Computed values

PBEsol ΔSCF on r²SCAN+rVV10 geometries gives a surface Si atom (bonded to H and 3 Si; 0.9 Å below the adsorbate-free surface's top heavy atom) beside intact adsorbed RuO4 on Si(111), with one H on each top Si atom (coverage 0.87 per nm²) (remark: its lab check passed, but had no case like this; at best metastable, as a reacted form is lower; a bond of the surface opens) a core-level Si 2p3/2 binding energy (from the vacuum level of the adsorbate-free surface, calibrated to one measured line) of 104.27 eV and a core-level Si 2p3/2 binding-energy shift (relative to the substrate's own line) of 0.14 eV.